DFT results

We ran B3LYP-D4/C-PCM on the first intermediate in the aqueous cleavage of the Si-Ge bond of Si(OH)3-GeH3 (a cluster model of SiGe) by water (helped by NH3) (3 further explicit waters, etchant at 1 mol/L, associative path; at this point: adduct) and found that its Si-Ge distance (bond to the leaving group) is 2.405 Å. When TS1 for Si–Ge bond cleavage in SiH2(GeH3)-GeH3 (SiGe cluster model) by aqueous OH⁻ (no further explicit waters, etchant at 1 mol/L, associative path; at this point: Si-O forms) is calculated with B3LYP-D4/C-PCM, the Si-Ge distance (bond to the leaving group) is 2.380 Å, the magnitude of the imaginary frequency is 84 cm-1, the Si-O distance (forming bond) is 2.865 Å and the angle between the forming bond and the bond to the leaving group is 75 degrees. When the second intermediate in the aqueous cleavage of the Si-Ge bond of Si(GeH3)3-GeH3 (a cluster model of SiGe) by F⁻ with NH4⁺ (3 further explicit waters, etchant at 1 mol/L, its parts already together, associative path; at this point: with the bond broken and a new group on the center) is calculated with B3LYP-D4/C-PCM, the Si-Ge distance (bond to the leaving group) is 3.834 Å, the Si-F distance (new bond) is 1.680 Å and the angle between the new bond and the bond to the leaving group is 175 degrees.